Computed values

At the r2SCAN+rVV10 level, initially bare tetragonal SrTiO3(001), SrO-ended, after replacing 7.4 O per nm² by 2 F each (1.21 nm² cell) (remark: a rebuilt layer, which a real surface needn't reach) shows a valence band maximum of the slab's upper half relative to vacuum of -6.50 eV and a LUMO level of the upper half of the slab relative to vacuum of -3.90 eV.
According to HSE06//r2SCAN+rVV10, β-Si3N4(0001) terminated with 6.0 OH and 6.0 NH per nm², at an adsorbed HCl coverage of 5.3 per nm² (periodic surface cell, 1.50 nm² in area) (remark: a rebuilt layer, which a real surface needn't reach; the starting surface has a lower form) has a valence band maximum of the slab's upper half relative to vacuum of -7.79 eV and a LUMO level of the upper half of the slab relative to vacuum of -1.59 eV.
According to HSE06//r2SCAN+rVV10, O-covered 4H-SiC(11-20) (bare starting surface, 14.9 O nm⁻²) (periodic surface cell, 1.07 nm² in area) (remark: a lower structure may exist; a rebuilt layer, which a real surface needn't reach; r2SCAN+rVV10 missed its lab check on level shifts) has a valence band maximum of the slab's upper half relative to vacuum of -6.28 eV and a LUMO level of the upper half of the slab relative to vacuum of -3.78 eV.
At the r2SCAN+rVV10 level, initially bare rutile GeO2(110), after replacing 8.4 O per nm² by S (periodic surface cell, 1.07 nm² in area) (remark: a rebuilt layer, which a real surface needn't reach; sensitive to the slab's thickness) shows a valence band maximum of the slab's upper half relative to vacuum of -6.77 eV and a LUMO level of the upper half of the slab relative to vacuum of -5.16 eV.
According to r2SCAN+rVV10, GaN(0001) with a 3:4 F:top-layer Ga ratio, after substitution of 3.8 N nm⁻² by 3 F apiece (periodic surface cell, 1.05 nm² in area) (remark: a rebuilt layer, which a real surface needn't reach; the polar slab has an unscreened field) has a valence band maximum of the slab's upper half relative to vacuum of -8.32 eV and a LUMO level of the upper half of the slab relative to vacuum of -4.92 eV.
At the r2SCAN+rVV10 level, initially bare amorphous Al2O3, after adsorbing 0.9 HBr per nm² (1.11 nm² cell) (remark: a rebuilt layer, which a real surface needn't reach; one patch of a glass that a learned potential made) shows a valence band maximum of the slab's upper half relative to vacuum of -7.15 eV and a LUMO level of the upper half of the slab relative to vacuum of -3.10 eV.
At the HSE06//r2SCAN+rVV10 level, diamond(100)-(2×1), with one H on each dimer atom, after replacing 1.0 H per nm² by Cl (1.01 nm² cell) (remark: r2SCAN+rVV10 missed its lab check on level shifts) shows a valence band maximum of the slab's upper half relative to vacuum of -5.29 eV and a LUMO level of the upper half of the slab relative to vacuum of -0.64 eV.
According to r2SCAN+rVV10, restructured clean m-ZrO2(001) after adsorption of 8.4 HF molecules per nm² (periodic surface cell, 1.07 nm² in area) (remark: a rebuilt layer, which a real surface needn't reach) has a valence band maximum of the slab's upper half relative to vacuum of -7.90 eV and a LUMO level of the upper half of the slab relative to vacuum of -3.31 eV.